First-principles data

At the r2SCAN+rVV10 level, a Si dangling bond bonded to two C atoms and one N atom near the interface between nitrided SiO2 and 4H-SiC(11-20) (0.6 Å into the 4H-SiC from interface 1, total charge 0, reaction: Si• + HF → Si-F + H) (remark: one path at one site in one model; not checked against measurements) shows an EIS relative to neutral DB + HF(g) of -0.24 eV, a ΔETS vs. DB⁰ + HF(g) of 0.50 eV and an E(separated products) − E(separated reactants) of -0.83 eV.
At the scalar-relativistic LDA level, an isolated pair of neutral Co and Sb atoms (lowest electronic state found, classical scattering by the repulsive part of the potential, by centre-of-mass energy) (remark: not checked against measurements) shows a σMT(E = 100 eV) of 4.29 Å², a σMT(E = 300 eV) of 2.76 Å², a σMT(E = 1000 eV) of 1.49 Å² and a σMT(E = 3000 eV) of 0.792 Å².